{"formula": "Ba2SrS3", "sg": "Immm", "xc": "r2SCAN+rVV10 shifted to the HSE06 gap", "long-wavelength limit of the optical refractive index n∞": 2.09, "high-frequency dielectric constant ε∞": 4.38, "n at 589 nm": 2.18, "long-wavelength Δn": 0.002, "refractive-index anisotropy at 589 nm": 0.003, "Abbe coefficient": 16}
{"formula": "InTaP2O12S", "sg": "Cc, #9", "xc": "r²SCAN", "occupation n_3p per P atom": 1.0, "barycentre of the filled part of the P 3p band referenced to the valence band edge Ev [eV]": -5.00, "occupation n_3p per S atom": 1.2, "barycentre of the filled part of the S 3p band referenced to the valence band edge Ev [eV]": -6.81, "occupation n_2p per O atom": 4.9, "barycentre of the filled part of the O 2p band referenced to the valence band edge Ev [eV]": -3.03}
{"formula": "Hf2V4Al3C3", "sg": "C2/c", "xc": "r²SCAN", "N(EF) with SOC [per eV per atom]": 0.50, "binding energy per atom relative to free atoms (SOC included) [eV/atom]": 6.05}
{"formula": "Al2ZnPdLa", "sg": "Imm2, #44", "xc": "r²SCAN", "hyperbolic bandwidth [eV]": 0.00, "absorptive part ε2 of the interband dielectric function averaged from 800 to 2500 nm": 40}
{"formula": "Tl2MoO2F4", "sg": "Ama2", "xc": "r2SCAN shifted to the HSE06 gap", "refractive index along the a axis at 589 nm": 2.13, "RI at 589 nm (along b)": 1.89, "refractive index for 589 nm light polarised parallel to the c-axis": 1.99}
{"formula": "RuZn3Tl2F12", "sg": "R-3m, #166", "xc": "r2SCAN shifted to the HSE06 gap", "long-wavelength limit of the optical refractive index n∞": 1.63, "high-frequency dielectric constant ε∞": 2.66, "n at 589 nm": 1.66, "long-wavelength Δn": 0.012, "refractive-index anisotropy at 589 nm": 0.018, "direct absorption onset at α = 1 μm⁻¹ [eV]": 2.60}
{"formula": "Ir4Mg2Sc2B", "sg": "I4/mmm, #139", "xc": "r²SCAN", "CIE L*": 78, "CIELAB a* (+ red, − green)": 4, "CIELAB b*": 8, "chroma C*": 9}
{"formula": "InAu2CuTe4", "sg": "I-42m, #121", "xc": "r2SCAN+rVV10", "abs(CQ) for In [MHz]": 17.7, "position of the highest-frequency peak in the indium NQR spectrum [MHz]": 2.96, "zz component of the Te electric-field-gradient tensor in its principal axis system [×10²¹ V/m²]": -15.0, "quadrupole asymmetry parameter for tellurium": 0.06}